DFT results

B6NP4As (space group P3m1)
functional: GFN1-xTB (tight binding)
lowest optical phonon at the zone centre (negative if imaginary): 98.04 cm⁻¹

Zr3TiBi4 (space group P3m1)
functional: DFT-PBEsol
lowest optical phonon at the zone centre (negative if imaginary): 66.43 cm⁻¹

Hg2ZnSeTe2 (space group P3m1)
functional: vdW-DF
lowest optical phonon at the zone centre (negative if imaginary): 16.50 cm⁻¹

La$_4$NbAs$_2$Te (space group P2/m, no. 10)
functional: HSE12
remark: doubtful: the run may have ended in a false, metastable or unconverged electronic or spin state
lowest optical phonon at the zone centre (negative if imaginary): -103.4 cm⁻¹

Mn$_5$Al$_2$ (space group R$\bar{3}$m, no. 166)
functional: SevenNet-0 (machine-learned potential)
lowest optical phonon at the zone centre (negative if imaginary): 27.30 cm⁻¹

Pb$_2$Si$_3$O$_8$ (space group C2/m, no. 12)
functional: MACE-MPA-0 (machine-learned potential)
lowest optical phonon at the zone centre (negative if imaginary): 78.17 cm⁻¹

In$_6$PAs$_2$Sb$_3$ (space group P1, no. 1)
functional: PET-MAD-S 1.6 (machine-learned potential)
lowest optical phonon at the zone centre (negative if imaginary): 34.19 cm⁻¹

HfWV$_2$Si$_4$ (space group Pmm2, no. 25)
functional: DFT (r2SCAN)
lowest optical phonon at the zone centre (negative if imaginary): 76.91 cm⁻¹

BeHg$_2$Se$_2$Te (space group P3m1, no. 156)
functional: DFT (r2SCAN)
lowest optical phonon at the zone centre (negative if imaginary): 18.48 cm⁻¹

MnIr2Sn (space group Fm-3m)
functional: DFT (r2SCAN)
lowest optical phonon at the zone centre (negative if imaginary): 130.6 cm⁻¹

V$_3$Pt$_5$ (space group P4/mmm, no. 123)
functional: DFT-PBEsol
lowest optical phonon at the zone centre (negative if imaginary): 47.51 cm⁻¹

PbZnTe$_2$ (space group R3m, no. 160), (0001) biaxial strain, ε$_∥$ = +2%, ε$_⊥$ = 0
functional: HSE06+D3
lowest optical phonon at the zone centre (negative if imaginary): 21.04 cm⁻¹

Pb$_6$IrO (space group P$\bar{3}$1m, no. 162)
functional: DFT-PBEsol
lowest optical phonon at the zone centre (negative if imaginary): -108.8 cm⁻¹

Rb2SnSb2 (space group Ibam)
functional: DFT-PBEsol
lowest optical phonon at the zone centre (negative if imaginary): 35.76 cm⁻¹

Pt2GeSi (space group Pmc21)
functional: MACE-MPA-0 (machine-learned potential)
lowest optical phonon at the zone centre (negative if imaginary): 16.70 cm⁻¹

MnNi$_4$ (space group I4/m, no. 87)
functional: DFT (LDA)
remark: doubtful
lowest optical phonon at the zone centre (negative if imaginary): 213.6 cm⁻¹

monoclinic YMn3Ga9 intermetallic (space group C2/m)
functional: SevenNet-0 (machine-learned potential)
lowest optical phonon at the zone centre (negative if imaginary): 43.83 cm⁻¹

YAlC (space group Cmcm, no. 63)
functional: PET-MAD-S 1.6 (machine-learned potential)
lowest optical phonon at the zone centre (negative if imaginary): 158.2 cm⁻¹

As$_5$P, 2D form
functional: DFT (LDA)
lowest optical phonon at the zone centre (negative if imaginary): -66.76 cm⁻¹

HfMnRhIr (space group P-42m)
functional: PET-OMat-S (machine-learned potential)
lowest optical phonon at the zone centre (negative if imaginary): 59.07 cm⁻¹

LaRuSnSi (space group P2$_1$/m, no. 11)
functional: MACE-MPA-0 (machine-learned potential)
lowest optical phonon at the zone centre (negative if imaginary): 38.22 cm⁻¹

AsCl$_3$ (space group R$\bar{3}$, no. 148)
functional: DFT (LDA)
lowest optical phonon at the zone centre (negative if imaginary): 60.69 cm⁻¹

Co$_2$NiPd (space group P4/nmm, no. 129)
functional: DFT (r2SCAN)
lowest optical phonon at the zone centre (negative if imaginary): 75.30 cm⁻¹

Au$_8$Bi$_2$Sb (space group C2/m, no. 12)
functional: PET-MAD-S 1.6 (machine-learned potential)
lowest optical phonon at the zone centre (negative if imaginary): 24.88 cm⁻¹